First-principles data

HSE06 on r2SCAN geometries (VASP) gives Ti_Si at the ESF on the (111) plane in silicon (space group Fd3̄m) (charge 0) (remark: not checked against measurements) a segregation energy (on the site nearest the fault plane, negative if bound) of -0.029 eV and a segregation energy (on the lowest site near the fault, negative if bound) of -0.033 eV.
rev-vdW-DF2 gives the adsorbed Al atom on suspended single-layer penta-PdSe₂ (remark: such values missed their lab check) a transition level above valence band (+1/0) of 0.41 eV, a transition level below conduction band (+1/0) of 0.98 eV, a transition level relative to the vacuum level (+1/0) of -5.19 eV, a transition level above valence band (0/-1) of 0.96 eV, a transition level below conduction band (0/-1) of 0.43 eV and a transition level relative to the vacuum level (0/-1) of -4.64 eV.
r²SCAN gives an H atom (neighbours Zn at 1.64 Å (which has 3 O), In at 1.85 Å (5 O); nearest O at 2.36 and 2.66 Å) at an O vacancy holding one H (charge -1; as H on metal; the missing O was bonded to 2 In and 2 Zn; nearest metals Ga at 1.6 Å, In at 1.6 Å, Zn at 2.1 Å, Ga at 3.2 Å and Zn at 3.4 Å) in amorphous multicomponent oxide with In, Ga and Zn cations in a mole ratio of 3:1:1 (remark: such values missed their lab check, which had only other elements; a learned potential made the glass; it may ionize in a larger cell; metals trap two of the electrons, and in HSE06 such forms are almost never as stable as charge +1) a quadrupole coupling C_Q of ²H of 0.089 MHz and a field-gradient asymmetry η of 0.03.
r2SCAN+rVV10 predicts that a free-standing (001) film of 7 cation layers cut from rutile (P42/mnm) SnO2 (bare) (remark: not checked against measurements) has a mean bond length of O bound to 2 cations (at the surface) of 2.04 Å and a mean Bader charge of O bound to 2 cations (at the surface) of -1.17 e.
r²SCAN gives ZrO₂ (polar orthorhombic Pca2₁) doped with Cr on 12.5% of the cation sublattice and charge-balanced by vacancies on 3.12% of O sites (stress-free, one quasi-random Zr28Cr4O62 cell) (remark: not checked against measurements) a Hill bulk modulus of 199 GPa and a Hill shear modulus of 88 GPa.
r2SCAN molecular dynamics gives one impact of a neutral 8 eV He atom on pristine W(100) (incident along the normal, on a line that passes 1.18 Å from W at the top and 1.79 Å from W at the top, slab at 0 K) (remark: one trajectory, not a mean) a greatest depth of the He (below the host's highest atom, negative above it) of -0.31 Å, a closest approach of the projectile to any W atom of 1.42 Å and a greatest recoil energy of any of the slab's W atoms of 0.23 eV.
optB88-vdW//r2SCAN+rVV10 predicts that the reaction GeH4 → GeH3* + H* (opening one of the surface's Si-Ge bonds) on 2×1 reconstruction of the Si₀.₅Ge₀.₅ (100) surface terminated with one hydrogen per dimerized atom (1.22 nm² cell) (remark: not checked against measurements; one random arrangement of the alloy) has a reaction energy (from the separated reactants to the adsorbed products) of -0.46 eV.
optB88-vdW//rev-vdW-DF2 gives CH3C(C)CHC(C)CH3 adsorbed on Ru(0001) precovered with 3.9 N per nm² (1.02 nm² cell) (remark: the same calculation in rev-vdW-DF2 missed its lab check on clean surfaces; the layer rearranges into a higher form than its reference, and a lower one may exist; the search may have missed a lower arrangement of the layer) a formation energy (against CH4(g) and H2(g)) of 5.77 eV and a change in adsorption energy from the clean surface (positive if weaker) of 0.98 eV.